Computed values

ordered Hf0.5Ti0.5N (R-3m)
functional: SCAN+rVV10
density of states within about 0.4 eV of the Fermi level: 0.374 states/eV per atom

9R-barium ruthenium trioxide, +1.6% [0001] uniaxial strain, lateral dimensions fixed
functional: r2SCAN
density of states within about 0.4 eV of the Fermi level: 0.588 states/eV per atom
energy relative to the unstrained cell: 2.814 meV/atom
uniaxial stress, positive in tension: 4.019 GPa

ordered YCoSi0.5Ge0.5 (Imma)
functional: HSE12s
density of states within about 0.4 eV of the Fermi level: 0.308 states/eV per atom
shear modulus (Hill average): 70.42 GPa
Young's modulus (Hill average): 170.1 GPa
highest zone-centre vibration of the computed cell: 361.9 cm⁻¹
Poisson's ratio (Hill average): 0.208
longitudinal speed of sound in a polycrystal: 5.557 km/s

La2Pd4Pt3AuAg2 (Pm)
functional: r2SCAN
density of states within about 0.4 eV of the Fermi level: 0.588 states/eV per atom
highest zone-centre vibration of the computed cell: 250.2 cm⁻¹
energy of mixing from LaPd2Pt2Ag and LaPd2Au2Ag in the Imm2 structure: 2.405 meV/atom

ZrNbTiN3 (P-3m1)
functional: r2SCAN+rVV10
density of states within about 0.4 eV of the Fermi level: 0.294 states/eV per atom

Ni4Mn3Cu (Fmm2)
functional: AM05
density of states within about 0.4 eV of the Fermi level: 1.128 states/eV per atom
spin polarisation near the Fermi level: -12.39 %
largest spin moment on one atom: 3.314 μB

PtPd2Al (Fmmm)
functional: HISS
density of states within about 0.4 eV of the Fermi level: 0.329 states/eV per atom

Zr3Co4Ge4 (Immm), -1.6% isotropic strain within the (001) plane
functional: PBEsol
density of states within about 0.4 eV of the Fermi level: 0.706 states/eV per atom
energy relative to the unstrained cell: 8.481 meV/atom
mean in-plane stress, positive in tension: -6.104 GPa

HfTaIn4 (P4/mmm)
functional: HSE06
density of states within about 0.4 eV of the Fermi level: 0.372 states/eV per atom
highest zone-centre vibration of the computed cell: 170.9 cm⁻¹
energy of mixing from HfIn2 and TaIn2 in the P4/mmm structure: -4.104 meV/atom

Ag2In (Cmcm)
functional: HSE06
density of states within about 0.4 eV of the Fermi level: 0.256 states/eV per atom

Ba3Mg3Pd3Zn2Cd (Cm)
functional: r2SCAN
density of states within about 0.4 eV of the Fermi level: 0.531 states/eV per atom
highest zone-centre vibration of the computed cell: 284.9 cm⁻¹
energy of mixing from BaMgPdZn and BaMgPdCd in the R3m structure: 1.965 meV/atom

YZnIn2 (C2/m)
functional: optB88-vdW
density of states within about 0.4 eV of the Fermi level: 0.382 states/eV per atom

Y10BC (C2/m)
functional: HSE12s
density of states within about 0.4 eV of the Fermi level: 1.163 states/eV per atom

MgRh6Si4 (P-6m2)
functional: BLYP
density of states within about 0.4 eV of the Fermi level: 0.427 states/eV per atom

YLuZnIn (I-4m2)
functional: LDA (VWN)
density of states within about 0.4 eV of the Fermi level: 0.670 states/eV per atom

Zr2VC3 (P4/mmm), on the lattice of Ta2VC3
functional: r2SCAN+SOC
density of states within about 0.4 eV of the Fermi level: 0.324 states/eV per atom

Ti3ZnAl2 (P4/mmm)
functional: r2SCAN
density of states within about 0.4 eV of the Fermi level: 0.848 states/eV per atom

LaAgPt2Zn2 (Cccm), at the lattice parameters of LaAgPt2Al2
functional: r2SCAN
density of states within about 0.4 eV of the Fermi level: 0.468 states/eV per atom

ScRu2Si2 (I4/mmm)
functional: r2SCAN
density of states within about 0.4 eV of the Fermi level: 0.462 states/eV per atom
highest zone-centre vibration of the computed cell: 462.9 cm⁻¹

Nb3Ru (C2/m)
functional: BEEF-vdW
density of states within about 0.4 eV of the Fermi level: 0.681 states/eV per atom

HfSnS2Se2 (P-1)
functional: rev-vdW-DF2
density of states within about 0.4 eV of the Fermi level: 0.190 states/eV per atom

K2TiH5 (P4/mmm)
functional: mBEEF
density of states within about 0.4 eV of the Fermi level: 0.345 states/eV per atom
largest spin moment on one atom: 0.779 μB

Sc3SiTeSe (Imm2)
functional: HSE06
density of states within about 0.4 eV of the Fermi level: 0.303 states/eV per atom
highest zone-centre vibration of the computed cell: 360.9 cm⁻¹

TiRh2Al3 (P4/mmm)
functional: mBEEF
density of states within about 0.4 eV of the Fermi level: 0.432 states/eV per atom

Pd9AlIn2 (Immm)
functional: r2SCAN
density of states within about 0.4 eV of the Fermi level: 0.455 states/eV per atom

ordered W0.5Mo0.5Si1.75Ge0.25 (I4mm)
functional: r2SCAN
density of states within about 0.4 eV of the Fermi level: 0.107 states/eV per atom
highest zone-centre vibration of the computed cell: 439.4 cm⁻¹
energy of mixing from WMoGe4 and WMoSi4 in the P4/mmm structure: 9.150 meV/atom

Ru3RhSn8 (P422)
functional: PBEsol
density of states within about 0.4 eV of the Fermi level: 0.571 states/eV per atom

PdNb2S4Te2 (C2/m)
functional: HSE06+D3(BJ)
density of states within about 0.4 eV of the Fermi level: 0.160 states/eV per atom

Ba2CoPdN (P4/mmm)
functional: SG4
density of states within about 0.4 eV of the Fermi level: 0.500 states/eV per atom

Zr8Pt2AgAu (I4/mmm), -0.8% isotropic strain within the (100) plane
functional: HSE06
density of states within about 0.4 eV of the Fermi level: 0.459 states/eV per atom
energy relative to the unstrained cell: 1.547 meV/atom
mean in-plane stress, positive in tension: -1.528 GPa

Sn5GeSi3C3 (Cm), +1% biaxial strain in the (010) plane
functional: LDA
density of states within about 0.4 eV of the Fermi level: 0.103 states/eV per atom
energy relative to the unstrained cell: 2.584 meV/atom
mean in-plane stress, positive in tension: 2.059 GPa

Ba2LaLuPd4P4 (C2/m)
functional: r2SCAN
density of states within about 0.4 eV of the Fermi level: 0.271 states/eV per atom
highest zone-centre vibration of the computed cell: 322.2 cm⁻¹
energy of mixing from BaLaPd2P2 and BaLuPd2P2 in the P-3m1 structure: 14.90 meV/atom